Calculated properties

V_O with 2 N substituting for 2 adjacent O, near the amorphous La2O3/amorphous SiO2 interface (in the amorphous La2O3, 1.8 Å away from interface 1) was studied in HISS (remark: one site in one model; a metastable level in HSE06; the glass itself may hold the carrier; the defect moves or rebonds away from this site; includes a wider rearrangement of the stack; the same calculation in HSE06 missed its lab check), where its Et − Ev (0/-1), a-La2O3 equals 5.09 eV and its Et − Ev (-1/-2), a-La2O3 equals 5.04 eV.
H interstitial near the amorphous La2O3/amorphous HfO2 interface (at a depth of 5.3 Å in amorphous La2O3 from interface 2, bonded to 1 La + 1 O for q = +1 and to 3 La for q = -1) was studied in TASK (remark: one site in one model; includes a wider rearrangement of the stack; the same calculation in HSE06 missed its lab check), where its Et − Ev (+1/-1), a-La2O3 equals 2.50 eV.